According to r2SCAN+D3(BJ)-ATM, a (100)-oriented K2CuNbSe4 surface (Fddd) (5.7 Å film) has an E_vac − E_CBM of 3.46 eV.

At the DFT-LDA level, a (11-20)-oriented SnZrBr6 surface (R-3) (17.1 Å film) shows an E_vac − E_CBM of 5.16 eV.

According to vdW-DF, a (100)-oriented YBO2Se surface (Cmc21) (5.6 Å film) has an E_vac − E_CBM of 2.15 eV.

At the r2SCAN+rVV10+SOC level, a (001)-oriented barium titanate surface (P21/m) (18.9 Å film) shows an E_vac − E_CBM of 1.29 eV. Experimentally, BaTiO3 (P4mm) has an electron affinity of 3.82 eV.

According to r2SCAN meta-GGA, a (010)-oriented MgCdHgS3 surface (Imm2) (8.2 Å film) has an E_vac − E_CBM of 4.23 eV.

According to GGA-PBEsol, a (100)-oriented MgZn2Se2Te surface (Imm2) (6.2 Å film) has an E_vac − E_CBM of 3.56 eV.

According to LDA+U, a (10-10)-oriented strontium nickelate surface (P63mc) (4.6 Å film) has an E_vac − E_CBM of 2.66 eV.

According to HISS, a tin-for-hafnium substitution (12-fold site) in a sheet of HfSTe (1 in 12) (remark: doubtful) has an E_vac − E_CBM of 5.24 eV.